InGaZnO4 (P2/m), Pt on Ga's site, with its cations ordered, net spin 0 μB at charge +1 and 1 μB at charge 0 by r2SCAN + one-dimensional multiphonon theory with HSE06 coupling (remark: a lower electronic state was found; other routes probably dominate; such values missed their lab check badly, and real capture can be far faster) → direct multiphonon capture cross-section at 300 K (electron capture at charge +1) 2.9e-14 cm²
alpha-gallium nitride, defect pair of the N vacancy and a H interstitial defect (V_N–Hᵢ), total spin moment of 1 μB in the +1 charge state and 0 μB in the 0 charge state by r2SCAN + one-dimensional multiphonon theory with HSE06 coupling (remark: one charge is never the lowest (negative U); such values missed their lab check badly, and real capture can be far faster) → direct multiphonon capture cross-section at 300 K (hole capture at charge 0) 4.7e-16 cm²
monoclinic hafnia, substitutional Sn on the Hf site (SnHf), total spin moment of 1 μB in the -1 charge state and 0 μB in the -2 charge state by HSE06 + one-dimensional multiphonon theory (remark: one charge is never the lowest (negative U); such values missed their lab check badly, and real capture can be far faster) → direct multiphonon capture cross-section at 300 K (electron capture at charge -1) 1.6e-16 cm², direct multiphonon capture cross-section at 150 K (electron capture at charge -1) 3.7e-17 cm², direct multiphonon capture cross-section at 450 K (electron capture at charge -1) 3e-16 cm², direct multiphonon capture coefficient at 300 K (electron capture at charge -1) 1.5e-09 cm³/s, activation energy of the capture cross-section near 300 K (electron capture at charge -1) 0.05 eV
beta-silicon nitride, substitutional Sb on the Si site (SbSi), total spin moment of 1 μB in the -2 charge state and 0 μB in the -3 charge state by DD-r2SCAN + one-dimensional multiphonon theory with HSE06 coupling (remark: it has rearranged away from the named sites; one vibration describes it poorly; the repulsion is overstated; depends on where the coupling is taken; such values missed their lab check badly, and real capture can be far faster) → direct multiphonon capture cross-section at 300 K (electron capture at charge -2) 2.5e-19 cm²
alpha-aluminum oxide (R-3c, no. 167), substitutional Se on the O site (SeO), net spin 1 μB at charge +3 and 0 μB at charge +2, in a metastable form at charge +3 and +2 by HISS + one-dimensional multiphonon theory with HSE06 coupling (remark: one charge is never the lowest (negative U); one vibration describes it poorly; the repulsion is overstated; depends on where the coupling is taken; such values missed their lab check badly, and real capture can be far faster) → direct multiphonon capture cross-section at 300 K (hole capture at charge +2) 7.1e-22 cm²
4H-silicon carbide (P6₃mc, no. 186), substitutional Cd on the Si site (CdSi), h configuration on the Si sublattice, M(q = -1) = 1 μ_B, M(q = -2) = 0 μ_B by r2SCAN + one-dimensional multiphonon theory with HSE06 coupling (remark: from an extrapolated curve; other routes probably dominate; such values missed their lab check badly, and real capture can be far faster) → direct multiphonon capture cross-section at 300 K (hole capture at charge -2) 4.8e-18 cm²
silicon-I, defect pair of Au at a substitutional site and Te at a substitutional site (AuSi–TeSi), total spin moment of 2 μB in the +1 charge state and 1 μB in the 0 charge state by DD-r2SCAN + one-dimensional multiphonon theory with HSE06 coupling (remark: the spin is unsure; from an extrapolated curve; such values missed their lab check badly, and real capture can be far faster) → direct multiphonon capture cross-section at 300 K (hole capture at charge 0) 8.5e-17 cm²
baddeleyite (zirconium dioxide), substitutional Co on the Zr site (CoZr), total spin moment of 4 μB in the +1 charge state and 5 μB in the 0 charge state by DD-r2SCAN + one-dimensional multiphonon theory with HSE06 coupling (remark: the same atoms are lower as another defect; the spin is unsure; the host also self-traps holes; from an extrapolated curve; other routes probably dominate; such values missed their lab check badly, and real capture can be far faster) → direct multiphonon capture cross-section at 300 K (hole capture at charge 0) 3.8e-17 cm²
wurtzite aluminum nitride (P6₃mc, no. 186), substitutional Ge on the N site (GeN), total spin moment of 2 μB in the +3 charge state and 3 μB in the +2 charge state by HSE06 + one-dimensional multiphonon theory (remark: one charge is never the lowest (negative U); a lower electronic state was found; one vibration describes it poorly; other routes probably dominate; such values missed their lab check badly, and real capture can be far faster) → direct multiphonon capture cross-section at 300 K (electron capture at charge +3) 1.9e-23 cm², direct multiphonon capture cross-section at 150 K (electron capture at charge +3) 1.1e-23 cm², direct multiphonon capture cross-section at 450 K (electron capture at charge +3) 5.7e-23 cm², direct multiphonon capture coefficient at 300 K (electron capture at charge +3) 4e-16 cm³/s, activation energy of the capture cross-section near 300 K (electron capture at charge +3) 0.05 eV
alpha-quartz silica, O vacancy (VO), M_tot = 1 μ_B at q = +1, M_tot = 0 μ_B at q = 0, metastable state at q = +1 by HSE06 + one-dimensional multiphonon theory (remark: one charge is never the lowest (negative U); such values missed their lab check badly, and real capture can be far faster) → direct multiphonon capture cross-section at 300 K (hole capture at charge 0) 9.5e-16 cm², direct multiphonon capture cross-section at 150 K (hole capture at charge 0) 1.4e-15 cm², direct multiphonon capture cross-section at 450 K (hole capture at charge 0) 7.1e-16 cm², direct multiphonon capture coefficient at 300 K (hole capture at charge 0) 5.4e-09 cm³/s, activation energy of the capture cross-section near 300 K (hole capture at charge 0) -0.02 eV